{"formula": "monoclinic SnVSe₄", "sg": "#12", "xc": "r2SCAN+rVV10", "Fermi-level DOS projected onto Sn 5s orbitals (per eV per Sn atom)": 0.063, "Fermi-level DOS projected onto Sn 5p orbitals (per eV per Sn atom)": 0.070, "Fermi-level DOS projected onto V 3d orbitals (per eV per V atom)": 1.55, "Fermi-level DOS projected onto Se 4p orbitals (per eV per Se atom)": 0.42}
{"formula": "tetragonal Ba₄CaZn₅", "sg": "#123", "xc": "r2SCAN meta-GGA", "C_abs/V of a small sphere in water (400–700 nm) [μm²/μm³]": 38, "C_abs/V of a small sphere in water (700–1350 nm) [μm²/μm³]": 7.2}
{"formula": "tetragonal K₂PbHgF₆", "sg": "#99", "xc": "r2SCAN meta-GGA", "electric field gradient (EFG) Vzz at potassium nuclei [×10²¹ V/m²]": 1.39, "electric field gradient asymmetry η at the potassium nucleus": 0.28, "absolute value of the nuclear quadrupole coupling constant of potassium [MHz]": 2.03, "highest K NQR frequency [MHz]": 1.03, "electric field gradient (EFG) Vzz at lead nuclei [×10²¹ V/m²]": -16.9, "electric field gradient asymmetry η at the lead nucleus": 0.00}
{"formula": "monoclinic Sr₅Al₄", "sg": "#12", "xc": "r2SCAN meta-GGA", "Fermi-level DOS projected onto Sr 4d orbitals (per eV per Sr atom)": 0.49, "Fermi-level DOS projected onto Al 3p orbitals (per eV per Al atom)": 0.78}
{"formula": "tetragonal LaIrP", "sg": "#109", "xc": "r2SCAN meta-GGA", "mean net atomic charge of La from Bader analysis [e]": 1.64, "mean net atomic charge of Ir from Bader analysis [e]": -0.94, "mean net atomic charge of P from Bader analysis [e]": -0.70}
{"formula": "Ag2AuSn", "sg": "I-4m2", "xc": "r2SCAN meta-GGA", "ħω_p [eV]": 6.18, "r.m.s. Fermi speed [×10⁵ m/s]": 11.8, "ρ0λ product [×10⁻¹⁶ Ω m²]": 15.5, "smallest principal plasma frequency [eV]": 5.66, "max. plasma freq. [eV]": 6.43, "ρλ product along the best axis [×10⁻¹⁶ Ω m²]": 14.6}
{"formula": "monoclinic C₈H₁₄CuN₄O₈", "sg": "#14", "xc": "r2SCAN+rVV10", "me* (17° from [001]) [mₑ]": 39}
{"formula": "CsNpGeI6", "sg": "C2", "xc": "r2SCAN+rVV10", "hole effective mass at 8° from the normal to the bc plane [mₑ]": 33}